Computed values

Task: estimate the DFT-r2SCAN result for BaHgO2 in R-3m.
Answer: κ_L along a at 300 K (BTE, r2SCAN) 5.93 W/(m·K), phonon thermal conductivity along b at 300 K from r²SCAN Boltzmann transport calculations 5.93 W/(m·K), κ_L,c(300 K) from DFT (r2SCAN) + phonon BTE 9.91 W/(m·K), phonon MFP at 50% of cumulative κ_L at 300 K from the Boltzmann transport equation with r2SCAN 64.6 nm, isotope-pure κ_ph at T = 300 K, averaged over directions (BTE, r2SCAN) 7.29 W/(m·K) and four-phonon scattering rate of heat-carrying phonons normalized to their total rate at 300 K (Boltzmann equation, r2SCAN functional) 13.6 %

Task: estimate the DFT-r2SCAN result for the (012) HgSnGeAsP surface in Pm.
Answer: specific surface energy 0.55 J/m²

Task: estimate the DFT-r2SCAN result for the (101) surface of Hf2Ti2N3 in C2/m.
Answer: E_vac − E_F 2.76 eV

Task: estimate the DFT-r2SCAN result for the Y-Th-Co compound Y2ThCo in Pnma.
Answer: mass density 7.25 g cm⁻³, energy above the convex hull of competing phases -23 meV/atom, energy of cohesion 4.83 eV per atom and electronic density of states at the Fermi level N(E_F) 0.87 per eV per atom

Q: What does r2SCAN+rVV10 give for AsPO5 in P212121?
A: The shear modulus is 79 GPa and the tensile modulus is 195 GPa.

Task: estimate the anisotropic Eliashberg theory in r2SCAN result for NbMoC (niobium molybdenum carbide) in Fdd2.
Answer: superconducting transition temperature from anisotropic Eliashberg theory in r2SCAN, including any correction for spin-orbit coupling 1.4 K

Task: estimate the DFT-r2SCAN result for the (130) surface plane of Zr3O (zirconium oxide) in Cmmm.
Answer: specific surface energy 1.91 J/m²

Task: estimate the DFT-r2SCAN result for Er5Zr3N8 (erbium zirconium nitride) in R-3m.
Answer: r2SCAN electron-phonon resistivity at 300 K in the lowest-resistivity direction, including any SOC correction 14.60 uOhm cm

Task: estimate the DFT-r2SCAN result for the (101) surface of orthorhombic PtSi in Pnma.
Answer: E_vac − E_F 5.05 eV
In the lab, PtSi (Pnma) shows a work function of 5.4 eV (300 K).

Q: What does Boltzmann equation in r2SCAN give for NiVO4 (nickel vanadium oxide) in C2/c (temperature: 300) (remark: without scattering by spins)?
A: The directionally averaged lattice thermal conductivity κ_L at 300 K from the r2SCAN phonon BTE is 11.74 W/(m·K), the lowest directional κ_L at 300 K (r2SCAN) is 8.65 W/(m·K) and the lattice thermal conductivity anisotropy κ_max/κ_min at 300 K (r2SCAN) is 1.75.

Task: estimate the PBEsol, with HSE06's band energies result for MgIn2SnO6 (magnesium indium tin oxide) in R3 (carriers: holes).
Answer: ρ_acoustic/ρ_total for holes, to the nearest 5% 5 % and valence-band DOS mass m*_DOS based on HSE06 band energies 8.45 m₀

Task: estimate the DFT-r2SCAN result for Zr4GaN2 (zirconium gallium nitride) in Cmcm.
Answer: plasma energy ħω_p (r2SCAN) 3.27 eV, r2SCAN resistivity of a square wire of width 8 nm at 300 K 27.9 uOhm cm, r2SCAN electron-phonon resistivity at 77 K in the Ziman approximation 4.47 uOhm cm, Drude relaxation time at 300 K (r2SCAN) 12.2 fs, temperature coefficient of the phonon-limited resistivity at 300 K in r2SCAN 0.400 % per K and resistivity ratio of the least conductive to the most conductive direction at the r2SCAN level 3.40